Computed values

HSE06 on r2SCAN geometries run on F-43m AlSb with [Zn_Al] = 1.1×10²¹ cm⁻³ (6.25% of Al sites), periodically arranged neutral impurities, cell dimensions from r2SCAN+rVV10 for the undoped crystal, no spin-orbit interaction (remark: not checked against measurements) finished: p/NA = 1, calculated Eg (undoped host) = 1.738 eV